DFT results

compound & method & remark & result \\
\hline
tetragonal Na4OI2(001)/orthorhombic GeS(100) stack & r²SCAN+rVV10 & - & work of separation W_sep 0.260 J/m^2; shortest nearest-neighbour distance across the interface 3.55 angstrom; interface dipole -0.255 eV \\
CaTl deposited on amorphous Al2O3 & r²SCAN with HSE06 band edges & a learned potential made the glass; doubtful & barrier height ΦBp 4.99 eV \\